Calculated properties

Calculations on CeIrSi3 (space group I4mm) with r²SCAN yield a states at the Fermi level of 0.33 per eV per atom. Calculations on Ti4Sb2AsP (space group P-3m1) with r²SCAN yield an interband ε2 (0.5 eV) of 55, an interband ε2 (0.75 eV) of 42, an interband ε2 (1 eV) of 35, an interband ε2 (1.25 eV) of 25, an interband ε2 (1.5 eV) of 21 and an interband ε2 (2 eV) of 15. Calculations on BiPdO3 (space group P21/m) with r²SCAN yield a distance to the next valence band of 0.06 eV. With r²SCAN, we obtain for Y3RhIr2Zn3 (space group P-62m) a formation energy of -0.74 eV per atom. With r²SCAN, we obtain for Cs3La(AsO4)2 (space group P-3m1) a nearest neighbours (As–O) of 1.66 Å, a nearest neighbours (La–O) of 2.40 Å and a nearest neighbours (Cs–O) of 2.86 Å. Calculations on Cs2KGa9 (space group I-4m2) with r2SCAN shifted to the HSE06 gap yield a calculated onset above band gap of 0.21 eV, an onset of direct absorption at 10 per μm of 0.97 eV, a direct absorption at 589 nm of 60 per μm and an efficiency of an ideal solar cell 0.5 μm thick by direct absorption of 15.3 %. With r²SCAN, we obtain for Sc2In3Ga3 (space group Pmmm) a colour CIELAB (L*) of 87, a colour CIELAB (a*) of -2, a colour CIELAB (b*) of 5 and a colour CIELAB (C*) of 5. Calculations on CoPd2O6 (space group P-31m) with r2SCAN + spin-orbit coupling yield an orbital moments (spins along [−0.01 0 1], Co) of 0.013 μB and an orbital moments (spins along [120], Co) of 0.056 μB. With r²SCAN, we obtain for allabogdanite (diiron phosphide) (space group Pnma) a field gradient Vzz (P) of 3.39 ×10²¹ V/m² and a field gradient's asymmetry (P) of 0.85. Calculations on YNi4ZnSn2 (space group R-3m) with r²SCAN yield an interband ε2 (0.5 eV) of 73, an interband ε2 (0.75 eV) of 41, an interband ε2 (1 eV) of 25, an interband ε2 (1.25 eV) of 20, an interband ε2 (1.5 eV) of 16 and an interband ε2 (2 eV) of 13. With r²SCAN, we obtain for Zr6CuGa2 (space group P-62m) a resistivity times mean free path along worst axis of 27.7 ×10⁻¹⁶ Ω m². With r²SCAN, we obtain for TaNb2W (space group P4/mmm) a permittivity at 633 nm (ε1) of -0.35 and a permittivity at 633 nm (ε2) of 21.